Simulation summary

| compound | method | separation between the metal and substrate slabs [Å] |
|---|---|---|
| GeO2(0001) (quartz type)–Pb(111) interface | r²SCAN+rVV10 | 3.28 |
| calcite-structured CaCO3(10−14)–Sb(0001) interface | r²SCAN+rVV10 | 2.85 |
| Cu(111) on YVO4(100) (zircon structure) | r²SCAN+rVV10 | 1.93 |
| rock salt-structured MgO(001)–Ir(111) interface | r²SCAN+rVV10 | 2.62 |
| ZrO2(111) (baddeleyite type)–Ir(001) interface | r²SCAN+rVV10 | 1.76 |
| Mo(110) on YAlO3(100) (orthorhombic perovskite structure) | r²SCAN+rVV10 | 1.86 |
| ZrO2-terminated cubic perovskite-structured BaZrO3(001)–Ag(111) interface | r²SCAN+rVV10 | 2.64 |
| scheelite-structured LiYF4(112)–RuAl(110) interface | r²SCAN+rVV10 | 2.05 |
| ZrO2(101) (tetragonal zirconia type)–Cd(0001) interface | r²SCAN+rVV10 | 2.71 |
| andalusite-structured Al2SiO5(101)–Ag(111) interface | r²SCAN+rVV10 | 2.04 |
| rhombohedral perovskite-structured LaAlO3(10−14)–Cu3Au(111) interface | r²SCAN+rVV10 | 1.99 |
| Al(001) on SrF2(110) (fluorite structure) | r²SCAN+rVV10 | 2.30 |